At the r²SCAN+rVV10 level, polar orthorhombic (Pca21) Hf0.5Zr0.5O2 with Er on 6.25% of the cation sites and compensating vacancies on 1.56% of the O sites ((111) film at -2% biaxial strain, one quasi-random Hf15Zr15Er2O63 cell, uniform polarization reversal with oxygen crossing the cation planes, through Pbcm) (remark: this method missed its lab check; real films switch at far lower fields) shows an intrinsic coercive field from the path's steepest slope (forward) of 15.8 MV/cm and an intrinsic coercive field from the path's steepest slope (backward) of 14.4 MV/cm.

At the LDA level, Pca21 ZrO₂ with Se replacing 1.56% of the anions (zero stress, Zr₃₂O₆₃Se supercell, homogeneous switching with the polar and spacer layers exchanging roles) (remark: the same calculation in r2SCAN+rVV10 missed its lab check; real films switch at far lower fields) shows an intrinsic coercive field from the path's steepest slope (forward) of 11.5 MV/cm and an intrinsic coercive field from the path's steepest slope (backward) of 8.2 MV/cm.

According to r²SCAN, Pca2₁ HfO₂ with 6.25% Sc on cation sites, compensated by vacancies on 1.56% of O sites ((111) film, -2% biaxial strain, Hf₃₀Sc₂O₆₃ SQS cell, homogeneous polarization switching via the tetragonal phase) (remark: the same calculation in r2SCAN+rVV10 missed its lab check; the tetragonal structure is no minimum here, so the path may pass by others; real films switch at far lower fields) has an intrinsic coercive field from the path's steepest slope (forward) of 13.6 MV/cm and an intrinsic coercive field from the path's steepest slope (backward) of 11.6 MV/cm.

At the LDA level, the polar Pca2₁ phase of ZrO₂ with 6.25 cat.% La and 6.25 cat.% Nb ((001) thin film, in-plane biaxial strain +2%, one Zr₂₈La₂Nb₂O₆₄ quasirandom supercell, homogeneous ferroelectric switching along the Pbcm path in which O²⁻ penetrates the cation planes) (remark: the same calculation in r2SCAN+rVV10 missed its lab check; real films switch at far lower fields) shows an intrinsic coercive field from the path's steepest slope (forward) of 13.2 MV/cm and an intrinsic coercive field from the path's steepest slope (backward) of 13.3 MV/cm.

At the LDA level, the polar Pca2₁ phase of HfO₂ with 6.25 cat.% La and 6.25 cat.% Ta ((001) thin film, in-plane biaxial strain -2%, one Hf₂₈La₂Ta₂O₆₄ quasirandom supercell, homogeneous ferroelectric switching along the Pbcm path in which O²⁻ penetrates the cation planes) (remark: the same calculation in r2SCAN+rVV10 missed its lab check; real films switch at far lower fields) shows an intrinsic coercive field from the path's steepest slope (forward) of 19.2 MV/cm and an intrinsic coercive field from the path's steepest slope (backward) of 17.8 MV/cm.

According to r²SCAN, polar orthorhombic (Pca21) Hf0.75Zr0.25O2 with Sc on 6.25% of the cation sites and compensating vacancies on 1.56% of the O sites (stress-free, one quasi-random Hf23Zr7Sc2O63 cell, uniform polarization reversal with oxygen crossing the cation planes, through Pbcm) (remark: the same calculation in r2SCAN+rVV10 missed its lab check; real films switch at far lower fields) has an intrinsic coercive field from the path's steepest slope (forward) of 18.4 MV/cm and an intrinsic coercive field from the path's steepest slope (backward) of 18.3 MV/cm.

According to r²SCAN+rVV10, wurtzite AlN with 4.17% B and 4.17% Gd on the cation sublattice (unstressed, one Al₄₄B₂Gd₂N₄₈ SQS, uniform polarity inversion across the flat-layer hexagonal state) (remark: this method missed its lab check; real films switch at far lower fields) has an intrinsic coercive field from the path's steepest slope (forward) of 33.3 MV/cm and an intrinsic coercive field from the path's steepest slope (backward) of 35.0 MV/cm.

According to r²SCAN, wurtzite AlN with 8.33% Zn and 8.33% Ti on the cation sublattice ((0001) film, -3% biaxial strain, Al₄₀Zn₄Ti₄N₄₈ SQS cell, homogeneous polarization switching via the h-BN-like structure) (remark: the same calculation in r2SCAN+rVV10 missed its lab check; real films switch at far lower fields) has an intrinsic coercive field from the path's steepest slope (forward) of 46.9 MV/cm and an intrinsic coercive field from the path's steepest slope (backward) of 46.5 MV/cm.